First-principles data

α-cristobalite SiO$_{2}$(101) slab terminated with NH$_{2}$ at 4.9 groups/nm², reaction N-H* + SiMe3(NMe2) → N-SiMe3* + HNMe2 (SiMe3(NMe2) = (dimethylamino)trimethylsilane), 1.63 nm² periodic slab model | rev-vdW-DF2//r²SCAN+rVV10 (remark: r2SCAN+rVV10 missed its lab check on barriers; the slab has a lower form; the surface is metastable, as it has a lower form) | surface reaction barrier starting from the adsorbed state 1.28 eV | E$_{TS}$ relative to the separated reactants 0.67 eV
Si(100) (2×1) surface with two H per dimer, one on each dimer atom, reaction Si-H* + Si2Cl6 → Si-Si(SiCl3)Cl2* + HCl (ligand exchange on a hydrogen-ended surface; SiCl3 = trichlorosilyl), 1.18 nm² simulation cell | ωB97M-V//r²SCAN+rVV10 (remark: not checked against measurements) | barrier height referenced to the adsorbed state 2.10 eV | E$_{TS}$ relative to separated reactants 1.46 eV | activation energy of the reverse reaction starting from the adsorbed products 1.25 eV | energetic span δE, max(E$_{j}$ − E$_{i}$) with state j after state i, desorption included 2.10 eV